First-principles data

Ta2V4O9 (space group P-3c1) / r2SCAN+U with independent particles and r2SCAN+U's gap, at long wavelengths / static birefringence Δn (IPA) 0.234 / independent-particle refractive index in the long-wavelength limit 2.81
Zn2SnSeSCl4 (space group Pcca) / r2SCAN+rVV10 with independent particles and HSE06's gap, at long wavelengths / static birefringence Δn (IPA) 0.020 / independent-particle refractive index in the long-wavelength limit 2.04
Cd2HfO4 (space group Pnma) / an independent-particle absorption spectrum (r2SCAN, shifted to HSE06's gap) / static birefringence Δn (IPA) 0.071 / polarization-dependent absorption edge shift 0.13 eV / independent-particle refractive index in the long-wavelength limit 2.10 / high-frequency dielectric constant ε_∞ in the independent-particle approximation 4.40 / α(589 nm) 0.00 per μm / Δn at 589 nm (for hν < direct E_g) 0.076
SnMoO4 (space group I41/a) / r2SCAN with independent particles and HSE06's gap, at long wavelengths / static birefringence Δn (IPA) 0.194 / independent-particle refractive index in the long-wavelength limit 2.53
Mg2SnS2Cl4 (space group P-3m1) / r2SCAN+rVV10 with independent particles and HSE06's gap, at long wavelengths / static birefringence Δn (IPA) 0.105 / independent-particle refractive index in the long-wavelength limit 2.04
Ba5Sn6O15 (space group P-3m1) / r2SCAN+rVV10 with independent particles and HSE06's gap, at long wavelengths / static birefringence Δn (IPA) 0.008 / independent-particle refractive index in the long-wavelength limit 2.06
SrSb2Te10 (space group C2221) / an independent-particle absorption spectrum (r2SCAN, shifted to HSE06's gap) / static birefringence Δn (IPA) 0.370 / polarization-dependent absorption edge shift 0.04 eV / independent-particle refractive index in the long-wavelength limit 4.55 / high-frequency dielectric constant ε_∞ in the independent-particle approximation 20.73 / theoretical maximum solar cell efficiency for a film 50 nm thick 24.7 % / calculated offset of the absorption edge above E_g 0.06 eV
CaHf2O5 (space group P21/c) / r2SCAN with independent particles and HSE06's gap, at long wavelengths / static birefringence Δn (IPA) 0.022 / independent-particle refractive index in the long-wavelength limit 2.07
GeV3O9 (space group Cc) / r2SCAN+U with independent particles and r2SCAN+U's gap, at long wavelengths / static birefringence Δn (IPA) 0.230 / independent-particle refractive index in the long-wavelength limit 2.41
CaCu3O4 (space group Pm-3n) / r2SCAN+U with independent particles and r2SCAN+U's gap, at long wavelengths / static birefringence Δn (IPA) 0.114 / independent-particle refractive index in the long-wavelength limit 2.74
CuIn2Se3Cl (space group Cm) / r2SCAN with independent particles and HSE06's gap, at long wavelengths / static birefringence Δn (IPA) 0.092 / independent-particle refractive index in the long-wavelength limit 2.52
TlYSiO4 (space group Pnma) / r2SCAN with independent particles and HSE06's gap, at long wavelengths / static birefringence Δn (IPA) 0.040 / independent-particle refractive index in the long-wavelength limit 2.03
GaAsHBr (space group P3m1) / r2SCAN with independent particles and HSE06's gap, at long wavelengths / static birefringence Δn (IPA) 0.265 / independent-particle refractive index in the long-wavelength limit 2.36
Sr2CuO3 (space group Immm) / r2SCAN+U with independent particles and r2SCAN+U's gap, at long wavelengths / static birefringence Δn (IPA) 0.657 / independent-particle refractive index in the long-wavelength limit 2.28
Rb3MgTiBr9 (space group P3m1) / r2SCAN with independent particles and HSE06's gap, at long wavelengths / static birefringence Δn (IPA) 0.017 / independent-particle refractive index in the long-wavelength limit 1.92
FeVO3 (space group R32) / r2SCAN+U with independent particles and r2SCAN+U's gap, at long wavelengths / static birefringence Δn (IPA) 0.047 / independent-particle refractive index in the long-wavelength limit 3.19